Simulation summary

Within DFT (r2SCAN), a Zn atom (bonded to 3 O; to 4 O without the defect; 1.61 Å from the defect) at an O vacancy (charge 0; the missing O was bonded to 1 Ga and 3 Zn; nearest metals Zn at 1.5 Å, Zn at 1.6 Å, Zn at 1.9 Å, Ga at 1.9 Å and Zn at 3.7 Å) in amorphous Ga-Zn oxide (Ga:Zn = 1:1) (remark: not checked against measurements; a learned potential made the glass; with the core hole its sign may differ) is found to have an initial-state contribution to the Zn 1s binding energy shift from the average over Zn atoms in the defect-free film of 0.90 eV and an initial-state Zn 1s core-level binding energy shift relative to the same atom in the defect-free structure of 0.92 eV.

A Zn atom (bonded to 4 O; 2.75 Å from the defect) at interstitial H (charge -1; as a hydroxyl; nearest metals Zn at 2.4 Å, Zn at 2.4 Å, In at 2.6 Å, In at 2.7 Å and Zn at 2.7 Å) in In-Zn-O in the amorphous phase (In:Zn at. ratio 1:2) was studied in DFT (r2SCAN) (remark: not checked against measurements; a learned potential made the glass; it may ionize in a larger cell; metals trap two of the electrons, and in HSE06 such forms are almost never as stable as charge +1; includes a lasting rearrangement of the glass; without the cell's charged background, about 0.2 eV higher per unit of positive charge; with the core hole its sign may differ), where its initial-state contribution to the Zn 1s binding energy shift from the average over Zn atoms in the defect-free film equals -0.04 eV and its initial-state Zn 1s core-level binding energy shift relative to the same atom in the defect-free structure equals 0.23 eV.

Within DFT (r2SCAN), a Zn atom (with a share of the trapped electrons; neighbours O at 1.95 and 2.04 Å; H at 1.68 Å; nearest metal In at 2.57 Å; 1.68 Å from the defect) at an O vacancy holding one H (charge -1; as H on metal; the missing O was bonded to 2 In and 2 Zn; nearest metals Zn at 1.7 Å, Zn at 1.9 Å, In at 2.4 Å, Zn at 2.5 Å and Ga at 3.2 Å) in amorphous indium gallium zinc oxide with an atomic ratio of In:Ga:Zn = 3:1:1 (remark: not checked against measurements; a learned potential made the glass; it may ionize in a larger cell; metals trap two of the electrons, and in HSE06 such forms are almost never as stable as charge +1; includes a lasting rearrangement of the glass; without the cell's charged background, about 0.2 eV higher per unit of positive charge; with the core hole its sign may differ) is found to have an initial-state contribution to the Zn 1s binding energy shift from the average over Zn atoms in the defect-free film of 1.13 eV and an initial-state Zn 1s core-level binding energy shift relative to the same atom in the defect-free structure of 1.12 eV.

A Zn atom (with a share of the trapped electrons; neighbours O at 1.97, 2.00 and 2.01 Å; nearest metal In at 2.65 Å; 2.88 Å from the defect) at an O vacancy holding one H (charge -1; as H on metal; the missing O was bonded to 1 Ga and 3 Zn; nearest metals Ga at 1.8 Å, Zn at 1.9 Å, Zn at 2.5 Å, Zn at 2.9 Å and Zn at 3.3 Å) in amorphous indium gallium zinc oxide with an atomic ratio of In:Ga:Zn = 2:1:3 was studied in DFT (r2SCAN) (remark: not checked against measurements; a learned potential made the glass; it may ionize in a larger cell; metals trap two of the electrons, and in HSE06 such forms are almost never as stable as charge +1; without the cell's charged background, about 0.2 eV higher per unit of positive charge; with the core hole its sign may differ), where its initial-state contribution to the Zn 1s binding energy shift from the average over Zn atoms in the defect-free film equals 0.53 eV and its initial-state Zn 1s core-level binding energy shift relative to the same atom in the defect-free structure equals 0.61 eV.

Within DFT (r2SCAN), a Zn atom (bonded to 5 O; to 4 O without the defect; 3.85 Å from the defect) at an O vacancy (charge +2; the missing O was bonded to 1 In, 1 Ga and 2 Zn; nearest metals Zn at 1.5 Å, Ga at 2.3 Å, In at 2.4 Å, Ga at 3.2 Å and Zn at 3.3 Å) in a-InGaZnO4 at a low density of 5.53 g/cm³ (remark: not checked against measurements; a learned potential made the glass; without the cell's charged background, about 0.2 eV higher per unit of positive charge; with the core hole its sign may differ) is found to have an initial-state contribution to the Zn 1s binding energy shift from the average over Zn atoms in the defect-free film of 0.18 eV and an initial-state Zn 1s core-level binding energy shift relative to the same atom in the defect-free structure of 0.18 eV.

A Zn atom (bonded to 4 O; 2.92 Å from the defect) at interstitial H (charge -1; as a hydroxyl; nearest metals Zn at 2.5 Å, Zn at 2.6 Å, Zn at 2.7 Å, Zn at 2.8 Å and Zn at 2.9 Å) in Ga-Zn-O in the amorphous phase (Ga:Zn at. ratio 1:5) was studied in DFT (r2SCAN) (remark: not checked against measurements; a learned potential made the glass; metals trap two of the electrons, and in HSE06 such forms are almost never as stable as charge +1; includes a lasting rearrangement of the glass; without the cell's charged background, about 0.2 eV higher per unit of positive charge; with the core hole its sign may differ), where its initial-state contribution to the Zn 1s binding energy shift from the average over Zn atoms in the defect-free film equals -0.46 eV and its initial-state Zn 1s core-level binding energy shift relative to the same atom in the defect-free structure equals -0.16 eV.

Within DFT (r2SCAN), a Zn atom (bonded to 4 O; 3.54 Å from the defect) at an O vacancy (charge 0; the missing O was bonded to 1 In and 3 Zn; nearest metals Zn at 1.7 Å, Zn at 1.9 Å, Zn at 2.0 Å, In at 2.6 Å and Zn at 3.1 Å) in amorphous In-Zn oxide (In:Zn = 1:5) (remark: not checked against measurements; a learned potential made the glass; it may ionize in a larger cell; with the core hole its sign may differ) is found to have an initial-state contribution to the Zn 1s binding energy shift from the average over Zn atoms in the defect-free film of 0.16 eV and an initial-state Zn 1s core-level binding energy shift relative to the same atom in the defect-free structure of 0.04 eV.

A Zn atom (bonded to 4 O; 3.78 Å from the defect) at an O vacancy holding one H (charge +1; as H on metal; the missing O was bonded to 3 Ga; nearest metals Ga at 1.6 Å, Ga at 2.7 Å, Ga at 3.2 Å, Ga at 3.4 Å and Zn at 3.4 Å) in amorphous Ga-Zn oxide (Ga:Zn = 2:1) was studied in DFT (r2SCAN) (remark: not checked against measurements; a learned potential made the glass; without the cell's charged background, about 0.2 eV higher per unit of positive charge; with the core hole its sign may differ), where its initial-state contribution to the Zn 1s binding energy shift from the average over Zn atoms in the defect-free film equals -0.30 eV and its initial-state Zn 1s core-level binding energy shift relative to the same atom in the defect-free structure equals -0.03 eV.